* Mo vacancy near the interface of a-SiO2 on single-layer MoS2, 3.1 Å deep in single-layer MoS2 (interface 1), S-coordinated site, CN = 6: HSE06+D3(BJ) (remark: one site in one model; the carrier is trapped on other atoms nearby; a broken-symmetry spin state; this method missed its lab check) isotropic 95Mo hyperfine parameter at the most spin-polarized atom in charge state -1 56.4 MHz